Computed values

* SSeW (P-6m2): PBE+D3(BJ) V/N 18.6 Å³ per atom
* GeSSe, sheet, bilayer, 180° twist, S on top of Se: r2SCAN+D3(BJ) (remark: doubtful: the smearing may have much effect on the result) conduction band minimum below the vacuum level 5.67 eV